{"compound": "ScTi2N", "space_group": "Cmmm", "system": "(021) surface", "method": "r²SCAN", "surface energy [J/m^2]": 1.9}
{"compound": "Ga2OC2N4", "space_group": "Cm, no. 8", "method": "r2SCAN+rVV10", "mean atomic volume [Å^3/atom]": 14}